Calculated properties

DFT-r2SCAN gives BaY4Zn5 [P4/mmm] an average Bader charge of Ba of 0.99 e, an average Bader charge of Y of 1.48 e and an average Bader charge of Zn of -1.39 e.
DFT-r2SCAN gives AlIrFeV [F-43m] an average Bader charge of V of 1.16 e, an average Bader charge of Fe of -0.37 e, an average Bader charge of Ir of -2.81 e and an average Bader charge of Al of 2.02 e.
r²SCAN+rVV10 gives CaK₃Cs₃I₈ [R-3m] an average Bader charge of Cs of 0.82 e, an average Bader charge of K of 0.83 e, an average Bader charge of Ca of 1.54 e and an average Bader charge of I of -0.81 e.
DFT-r2SCAN gives Gd3WB7 [Cmcm] an average Bader charge of Gd of 1.47 e, an average Bader charge of W of 0.89 e and an average Bader charge of B of -0.76 e.
DFT-r2SCAN gives EuIr2 [Fd-3m] an average Bader charge of Eu of 1.36 e and an average Bader charge of Ir of -0.68 e.
DFT-r2SCAN predicts that Sn₃ZnPd₄Sr₂ [P-4m2] has an average Bader charge of Sr of 1.43 e, an average Bader charge of Pd of -0.88 e, an average Bader charge of Zn of 0.20 e and an average Bader charge of Sn of 0.15 e.
r²SCAN+rVV10 gives C₂₄H₂₂CuN₄O₁₀S₂ [P-1] an average Bader charge of N of -1.34 e, an average Bader charge of H of 0.23 e, an average Bader charge of Cu of 1.24 e, an average Bader charge of C of 0.23 e, an average Bader charge of O of -1.33 e and an average Bader charge of S of 3.40 e.
DFT-r2SCAN predicts that SnGaIr₂La [P4/nmm] has an average Bader charge of La of 1.65 e, an average Bader charge of Ir of -1.27 e, an average Bader charge of Ga of 0.41 e and an average Bader charge of Sn of 0.47 e.
DFT-r2SCAN gives Pd₁₇Ca₂ [R-3m] an average Bader charge of Ca of 1.48 e and an average Bader charge of Pd of -0.17 e.
r²SCAN+rVV10 gives Sr₂OIF [Cmme] an average Bader charge of Sr of 1.58 e, an average Bader charge of O of -1.47 e, an average Bader charge of I of -0.82 e and an average Bader charge of F of -0.87 e.
DFT-r2SCAN gives MgSc2Zr3N6 [C2/m] an average Bader charge of Mg of 1.72 e, an average Bader charge of Sc of 1.81 e, an average Bader charge of Zr of 2.15 e and an average Bader charge of N of -1.97 e.
r²SCAN+rVV10 gives Tl3La2MnS6 [C2/m] an average Bader charge of Tl of 0.58 e, an average Bader charge of La of 1.90 e, an average Bader charge of Mn of 1.34 e and an average Bader charge of S of -1.15 e.
DFT-r2SCAN gives V3Ru7 [Immm] an average Bader charge of V of 1.15 e and an average Bader charge of Ru of -0.49 e.
DFT-r2SCAN predicts that Bi₃O₅ [P-1] has an average Bader charge of Bi of 2.04 e and an average Bader charge of O of -1.23 e.
r²SCAN+rVV10 gives IrSr₃ [Cmcm] an average Bader charge of Sr of 0.91 e and an average Bader charge of Ir of -2.72 e.
DFT-r2SCAN gives La11Ag4Al9 [Cmmm] an average Bader charge of La of 1.16 e, an average Bader charge of Ag of -1.20 e and an average Bader charge of Al of -0.88 e.